When rhombohedral LiCuPb2Cl6 in R3, no. 146 is calculated with SevenNet-l3i5 (machine-learned potential), the heat of formation is -1.17 eV atom⁻¹.

When triclinic Tl2AuI3Br2 in P-1, no. 2 is calculated with BEEF-vdW (remark: doubtful: it includes the strain energy of another functional's geometry), the heat of formation is -0.62 eV atom⁻¹.

We ran HSE06 on tetragonal SrMoFeP2 in I-4m2, no. 119 and found that its heat of formation is -0.72 eV atom⁻¹.

We ran LDA on tetragonal TiIr and found that its heat of formation is -0.88 eV atom⁻¹.

When trigonal ZrPt2S3Se3 in P3m1, no. 156 is calculated with rev-vdW-DF2, the heat of formation is -0.78 eV atom⁻¹.

We ran LDA on rhombohedral BaLi4Bi2 in R-3m, no. 166 (remark: doubtful: it includes the strain energy of another functional's geometry) and found that its heat of formation is -0.76 eV atom⁻¹.

When hexagonal WReS2Se2 in P-6m2, no. 187 is calculated with r2SCAN+D3(BJ), the heat of formation is -0.50 eV atom⁻¹.

When monoclinic W2HfS5Te in Cm, no. 8 is calculated with r2SCAN+rVV10 (remark: doubtful: it includes the strain energy of another functional's geometry), the heat of formation is -0.98 eV atom⁻¹.

When Ga2AlB2P5 in R3m (R3m order with 29% unlike pairs) is calculated with PBEsol, the heat of formation is -0.20 eV atom⁻¹.

We ran LAK on orthorhombic Ca4PbBi2O2 in Pmm2, no. 25 and found that its heat of formation is -1.59 eV atom⁻¹.

We ran MACE-MPA-0 (machine-learned potential) on cubic LiLuPtGe in F-43m, no. 216 and found that its heat of formation is -0.86 eV atom⁻¹.

When trigonal Hf2ZrS4Se2 in P-3m1, no. 164 is calculated with r2SCAN+D3(BJ), the heat of formation is -1.78 eV atom⁻¹.

When Hf2Co3Ni4 in C2/m is calculated with PET-OMat-S (machine-learned potential), the heat of formation is -0.41 eV atom⁻¹.

When rhombohedral TaMoSi3C5 in R3m, no. 160 is calculated with SCAN+rVV10 (remark: doubtful: it includes the strain energy of another functional's geometry), the heat of formation is 0.08 eV atom⁻¹.

When rhombohedral CrBiSe2 in R-3m, no. 166 is calculated with SevenNet-l3i5 (machine-learned potential), the heat of formation is -0.41 eV atom⁻¹.

When tetragonal Zr4VC4 in I4/m, no. 87 is calculated with PET-OMat-S (machine-learned potential), the heat of formation is -0.73 eV atom⁻¹.

We ran LDA on cubic Au3Ge in Pm-3m, no. 221 and found that its heat of formation is 0.08 eV atom⁻¹.

When tetragonal SrNi2Pb2 in I4/mmm, no. 139 is calculated with LDA (remark: doubtful: it includes the strain energy of another functional's geometry), the heat of formation is -0.16 eV atom⁻¹.

We ran PBEsol on Sc4SnPTe2 in P2/m and found that its heat of formation is -1.16 eV atom⁻¹.

When orthorhombic V3IrRh in Cmmm, no. 65 is calculated with optPBE-vdW (remark: doubtful: it includes the strain energy of another functional's geometry), the heat of formation is -0.29 eV atom⁻¹.

When tetragonal ZrAuIn in P-42m, no. 111 is calculated with optB86b-vdW (remark: doubtful: it includes the strain energy of another functional's geometry), the heat of formation is -0.25 eV atom⁻¹.

We ran MS-PBEl on trigonal TiPt2S2Se4 in P3m1, no. 156 (remark: doubtful: it includes the strain energy of another functional's geometry) and found that its heat of formation is -0.61 eV atom⁻¹.

When orthorhombic PdO2F in C222_1, no. 20 is calculated with RPA@r2SCAN (remark: doubtful: it includes the strain energy of another functional's geometry), the heat of formation is -0.39 eV atom⁻¹.

When tetragonal FeSnAl in I4mm, no. 107 is calculated with LDA, the heat of formation is -0.04 eV atom⁻¹.

We ran BLYP on tetragonal MgPd5Sn in P4/mmm, no. 123 and found that its heat of formation is -0.50 eV atom⁻¹.

We ran r2SCAN on trigonal Ta2HfSiC4 in P3m1, no. 156 and found that its heat of formation is -0.17 eV atom⁻¹.

When tetragonal HfFeBC in P4/nmm, no. 129 is calculated with OFR2 (remark: not the ground state; doubtful: it includes the strain energy of another functional's geometry), the heat of formation is -0.64 eV atom⁻¹.

When tetragonal Co2VGeSi2 in P4/mmm, no. 123 is calculated with MACE-MPA-0 (machine-learned potential), the heat of formation is -0.28 eV atom⁻¹.

We ran PBEsol+D3 on Ge3As2Sb in C2/m (remark: doubtful: it relaxed to a cell whose proportions differ from the given one's by over 8%) and found that its heat of formation is 0.01 eV atom⁻¹.

We ran PET-OMAD-S (machine-learned potential) on AlYAu2 in Fm-3m and found that its heat of formation is -0.72 eV atom⁻¹.

When monoclinic C6H9N3S2 in P2_1, no. 4 is calculated with LDA (remark: doubtful: it includes the strain energy of another functional's geometry), the heat of formation is -0.18 eV atom⁻¹.

We ran MACE-MPA-0 (machine-learned potential) on BaAl2ZrO6 in P4/mmm and found that its heat of formation is -2.96 eV atom⁻¹.